Simulation summary

| Compound | Symmetry | System | Method | Remark | ΔH_f [eV/atom] | experiment |
|---|---|---|---|---|---|---|
| TiIrBr6 | C2 | freestanding sheet, layer count 1 | LDA | doubtful: it includes the strain energy of another functional's geometry | -1.00 | - |
| MgMn6SnGe5 | P-6m2 | - | PBEsol | - | -0.16 | - |
| Pb2SeTe | R-3m | - | PBEsol | - | -0.45 | - |
| MnBiSe2I | C2/m | - | LDA | - | -0.45 | - |
| CdGeI4 | Pm | sheet, 1 layer | PBE+D3(BJ) | - | -0.68 | - |
| Sb2Se3 | - | freestanding sheet | PBE+D3 | - | -0.15 | - |
| ScGe | Cmcm | - | r²SCAN | doubtful: it includes the strain energy of another functional's geometry | -0.91 | - |
| FeRu | C2/m | - | SevenNet-l3i5 (machine-learned potential) | - | 0.04 | - |
| VHfS4 | P2/m | freestanding sheet, layer count 1 | PBE | doubtful: it includes the strain energy of another functional's geometry | -1.22 | - |
| AuAgIn | R3m | - | LDA | - | -0.01 | - |
| AgSO3F | C2/m | - | SevenNet-l3i5+D3(BJ) (machine-learned potential) | - | -1.21 | - |
| ordered Si0.75Ge0.25O2 | C2 | - | PBE+D3(BJ) | doubtful: it includes the strain energy of another functional's geometry | -2.50 | - |
| theta-Al2O3 | C2/m | - | LAK | doubtful: it includes the strain energy of another functional's geometry | -3.34 | Al2O3 (phase not stated): formation enthalpy = -1676 kJ/mol (298.15 K) |
| TiIn3O6 | R3 | - | PBE | - | -1.85 | - |
| Ti2SiGe | C2/m | - | PBEsol | - | -0.56 | - |
| Nb3Br8 | R-3m | sheet, 1 layer | PBE+D3(BJ) | - | -1.07 | - |
| zinc-blende Si0.5Sn0.5 | - | - | PBEsol | doubtful: it includes the strain energy of another functional's geometry | 0.14 | - |
| K2Se3 | Cmc21 | - | PBE | - | -0.81 | - |
| SnHfSiO6 | P2 | - | PBE | doubtful: it includes the strain energy of another functional's geometry | -2.47 | - |
| Cs2AgSbCl6 double perovskite | Fm-3m | - | PBE | doubtful: it includes the strain energy of another functional's geometry | -1.33 | - |
| Ga5N4As | Cm | - | LDA | doubtful: it includes the strain energy of another functional's geometry | -0.45 | - |
| GeSb2Te4 | R3m | freestanding sheet, layer count 1 | rVV10 | - | -0.05 | - |
| MnIrGe2 | P6/mmm | - | RPBE | doubtful: it includes the strain energy of another functional's geometry | -0.03 | - |
| Ag2TlInI4 | I422 | - | WC | - | -0.49 | - |